DFT results

* B3 lithium chloride: GGA-PBE theoretical minimum direct energy gap 5.948 eV [measured: LiCl (NaCl structure, Fm-3m): band gap 9.5 eV (approximate value)]
* Ga2Al2BP5 (R3m): PET-OMat-S+D3(BJ) (machine-learned potential) formation energy -0.32 eV per atom